First-principles data

When HI on β-Si3N4(0001) with surface coverages of 6.0 NH2/nm² and 6.0 NH/nm² (molecular adsorption, coverage 0.67 nm⁻²) is calculated with RPBE-D3//r2SCAN+rVV10 (remark: not checked against measurements; at best metastable, as a reacted form is lower in r2SCAN+rVV10), the E_slab+ads − E_slab − E_ads,free is -0.28 eV. We ran r2SCAN with HSE06 band edges on phosphorus at the lithium position in LiNbO3-type LiTaO3 (using elemental reference phases for the atomic chemical potentials) (remark: not checked against measurements) and found that its formation energy with the Fermi level at midgap is 0.97 eV and its most stable charge state with the Fermi level at midgap is 4 e. We ran r2SCAN+rVV10 on the band of the symmetric Mo-O stretch of O bonded to Mo (one mode per cell) at the reacting site after the step Si-H* + MoO2Cl2 → Si-MoO2Cl* + HCl on dimerized 2×1 (100) surface of Si0.5Ge0.5 with one hydrogen atom chemisorbed on each dimer atom (1.2 nm² supercell) (remark: one random arrangement of the alloy; the product may have lower forms) and found that its harmonic wavenumber is 1009 cm^-1 and its harmonic frequency of the deuterated isotopologue (D replacing H) is 1009 cm^-1. When the aqueous cleavage of the Si-N bond of Si(OH)3-N(CH3)2 (a cluster model of SiCN) by HF2⁻ (3 further explicit waters, etchant at 1 mol/L, associative path) is calculated with ωB97M-V/SMD//B3LYP-D4 (remark: this method missed its lab check; the change with temperature is unreliable; ωB97M-V's Si-N barriers are far below those from measured etch rates), the ΔG‡ at 80 °C (maximum rise in G from the reactants or any prior minimum) is 26.6 kJ/mol and the log10 of the Eyring rate constant per bond (s⁻¹) at 80 °C and 1 M etchant is 8.9. When a free-standing (11-20) film of 10 cation layers cut from wurtzite (P63mc) AlN (with 3 H2O taken up on each face per 27 Å² cell) is calculated with PBEsol on r2SCAN+rVV10 geometries (remark: not checked against measurements; sensitive to the arrangement of H), the magnitude of the vacuum potential step across the slab is 0.00 eV. We ran r2SCAN+rVV10 on a Br atom (bonded to Al and 2 Ni of the surface) of adsorbed atomic Br on clean (110) surface of NiAl (θ = 1.08 nm⁻²) and found that its interatomic distance of the Br-Al bond (adsorbate to substrate) is 2.53 Å, its interatomic distance of the Br-Ni bond (adsorbate to substrate) is 2.55 Å and its height z (z = 0 at the top heavy atom of the adsorbate-free surface) is 1.9 Å. When vacancy-compensated Al-doped Pca2₁ HfO2, Al on 6.25% of cation sites and vacancies on 1.56% of O sites (ε = -1% (biaxial), (111) film, Hf30Al2O63 SQS supercell, uniform P reversal, oxygen moving across the cation planes via a Pbcm structure) is calculated with r2SCAN meta-GGA (remark: the same calculation in r2SCAN+rVV10 missed its lab check; real films switch at far lower fields), the forward-switching intrinsic Ec, from the steepest gradient of the energy–polarization path is 20.0 MV/cm and the backward intrinsic coercive field (maximum-slope estimate from the switching path) is 16.9 MV/cm. When the reaction RuCp2* → Ru(cyclo[CCHCHCHCH])(Cp)* + H* on Ru(0001) precovered with 1.3 (Cp) per nm² (1.59 nm² cell) is calculated with rev-vdW-DF2 (remark: this method missed its lab check on clean surfaces' barriers), the reaction barrier measured from the adsorbed reactant is 0.10 eV.